Calculated properties

Q: What does r²SCAN give for perovskite calcium ruthenium trioxide?
A: The density is 5.54 g/cm³, the energy above competing phases is -30 meV/atom, the cohesive energy is 5.46 eV/atom and the states at Fermi level is 0.37 per eV per atom.

Q: What does r²SCAN give for MnCo2 in P-3m1?
A: The density is 8.08 g/cm³, the energy above competing phases is 108 meV/atom, the cohesive energy is 4.27 eV/atom and the states at Fermi level is 0.59 per eV per atom.

Task: estimate the r²SCAN result for Co2Ga in Pnma.
Answer: density 8.71 g/cm³, energy above competing phases 62 meV/atom, cohesive energy 4.16 eV/atom and states at Fermi level 0.36 per eV per atom

Q: What does r²SCAN give for Ga2Ti2O7 in P21/c?
A: The density is 4.18 g/cm³, the energy above competing phases is 96 meV/atom and the cohesive energy is 5.82 eV/atom.

Task: estimate the r²SCAN result for CoGeAs in P21/c.
Answer: density 7.58 g/cm³, energy above competing phases 59 meV/atom, cohesive energy 3.92 eV/atom and states at Fermi level 0.31 per eV per atom

Task: estimate the r²SCAN result for U8Ge23 in P4/mmm (spin-unpolarized).
Answer: density 10.21 g/cm³, cohesive energy 4.53 eV/atom and states at Fermi level 0.892 per eV per atom

Task: estimate the r²SCAN result for HfMnPt6 in Fm-3m.
Answer: density 18.69 g/cm³, energy above competing phases 18 meV/atom, cohesive energy 6.29 eV/atom and states at Fermi level 0.65 per eV per atom

Task: estimate the r²SCAN+rVV10 result for C11b Hf2Cu.
Answer: density 12.71 g/cm³, energy above competing phases -41 meV/atom, cohesive energy 5.99 eV/atom and states at Fermi level 0.47 per eV per atom

Q: What does r²SCAN give for GdMn3V4O12 in Im-3?
A: The density is 5.84 g/cm³, the energy above competing phases is 23 meV/atom, the cohesive energy is 5.94 eV/atom and the states at Fermi level is 0.41 per eV per atom.

Task: estimate the r²SCAN+rVV10 result for C12F12 in P63/m.
Answer: density 2.22 g/cm³, energy above competing phases 343 meV/atom and cohesive energy 5.23 eV/atom
In the lab, C12F12 (phase not stated) shows a density of 2.7 g/cm³.

Task: estimate the r²SCAN result for SrCu3Si2 in Cmcm.
Answer: density 5.70 g/cm³, cohesive energy 4.06 eV/atom and states at Fermi level 0.27 per eV per atom

Task: estimate the r²SCAN+rVV10 result for K4MgBr6 in R-3c.
Answer: density 3.15 g/cm³, energy above competing phases 0 meV/atom and cohesive energy 3.22 eV/atom